Computed values

compound, case, theory, remark, result
unsupported 8-cation-layer HfO2 (100) slab cleaved from the tetragonal P42/nmc phase, "orientation given for a 3.6 × 3.6 × 5.2 Å bulk cell, top and bottom each with 2 × (O exchanged for 2 F) per 37 Å²", PBEsol on r2SCAN+rVV10 geometries, not checked against measurements; it may have no barrier to the lower form; only metastable, "E_surf (mean of both faces, relative to the crystal and free HF and H2O at 0 K) -0.4 J/m^2; energy with respect to the bulk monoclinic (P21/c) phase and isolated HF and H2O molecules at 0 K 29.8 meV per cation; magnitude of the vacuum potential step across the slab 0.00 eV"
unsupported 8-cation-layer Hf0.5Zr0.5O2 (110) slab cleaved from the tetragonal P42/nmc phase, "cations ordered in alternating Hf and Zr planes, 2 H2O added to each face of the 26 Å² surface cell, Miller indices for a 3.6 × 3.6 × 5.2 Å cell", PBEsol on r2SCAN+rVV10 geometries, the same calculation in r2SCAN+rVV10 missed its lab check; it may have no barrier to the lower form; only metastable, "E_surf (mean of both faces, relative to the crystal and free H2O at 0 K) -0.3 J/m^2; adsorption energy per H2O relative to the bare film (negative if favorable) -1.670 eV"
a free-standing (-111) film of 5 cation layers cut from monoclinic (P21/c) ZrO2, with 3 NH3 taken up on each face per 44 Å² cell, LDA on r2SCAN+rVV10 geometries, not checked against measurements, "E_surf (mean of both faces, relative to the crystal and free NH3 at 0 K) 0.0 J/m^2; total energy referenced to the bulk monoclinic (P21/c) crystal and isolated NH3 molecules at T = 0 K -0.1 meV per cation; adsorption energy per NH3 relative to the bare film (negative if favorable) -1.195 eV"